1. LiTiRhPb (F-43m, no. 216), ε_[001] = +0.5%, uniaxial: PBEsol+DMFT largest local d moment surviving at long times in the paramagnet 0.064 μB, maximum equal-time d-shell moment 1.643 μB
2. BaSrZnCd3Al2Si2 (P1, no. 1): r²SCAN+D3(BJ) heat of formation -0.30 eV per atom
3. Ta3N5 (Cmcm), +2.25% biaxial strain in the (010) plane, other dimensions held: AM05 calculated VBM–CBM gap 1.03 eV
4. GaAl3N3As (P3m1, no. 156), -2.4% (0001) biaxial strain: N12 (remark: doubtful) energy difference ΔE with respect to the unstrained lattice 4.980 meV atom⁻¹
5. SrCu4P2 (R-3m, no. 166): GGA-PBEsol density of states within about 0.2 eV of the Fermi energy 0.238 states/eV per atom
6. Ba3La4O9 (R3, no. 146): r²SCAN+D3(BJ)-ATM mean electronic dielectric constant ε_∞ 3.965, directionally averaged long-wavelength refractive index 1.991, extraordinary minus ordinary refractive index -0.014
7. AlInGa2N2As2 (Pm, no. 6), +4.5% (001) biaxial strain: PET-OMat-S (machine-learned potential) atomic volume 19.0 Å3/atom
8. NiSi (P4/nmm, no. 129), cell parameters taken from PdSi: HSEsol+SOC wavenumber of the lowest-lying optical phonon at the Brillouin zone centre (negative if imaginary) 132.4 cm^-1
9. B2PN (R3m, no. 160): r²SCAN stiffness matrix element C13 72.38 GPa, stiffness matrix element C33 633.2 GPa, stiffness matrix element C44 192.2 GPa, Poisson's ratio (Hill) 0.164, H_V (empirical estimate) 29.40 GPa, polycrystalline longitudinal sound velocity 12.42 km/s
10. NaBiSSe (R3m, no. 160): r²SCAN electron effective mass 0.23 m₀
11. CaBi2SO3 (Cm, no. 8): r²SCAN mean nearest-neighbour (NN) distance of oxygen for a coordination number of 3 2.286 Å, mean nearest-neighbour (NN) distance of sulfur for a coordination number of 3 2.691 Å
12. Hf3MoW2N6 (R32): BEEF-vdW heat of formation -0.73 eV per atom
13. Sr2AsCl (R-3m, no. 166): HSE atomic volume 31.6 Å3/atom
14. CsRbAg2Te2 (P-3m1, no. 164): GGA-PBEsol Debye temperature Θ_D from the average sound velocity 169.6 K
15. Sr2Bi2O7 (Imma), -1% biaxial strain in the (010) plane: HSE calculated VBM–CBM gap 1.81 eV
16. Zn5CdTe6 (P31m): AM05 heat of formation -0.28 eV per atom